DFT results

Compound	Symmetry	System	Theory	Smallest-magnitude principal value of the ¹⁴N hyperfine tensor [MHz]	Nitrogen-14 hyperfine interaction tensor eigenvalue with the middle absolute value [MHz]	Principal ¹⁴N hyperfine coupling constant of largest magnitude [MHz]	Core-polarization contribution to the ¹⁴N isotropic hyperfine coupling constant [MHz]
wurtzite AlN	P63mc	C on N's site next to Ga on Al's site, charge 0, spin 1/2, about C1 symmetry, nucleus: N with 4 Al at 1.89 to 1.91 Å, 3.02 Å from the atom with the most spin	hybrid DFT (HSE06)	2.03	2.07	8.72	-2.07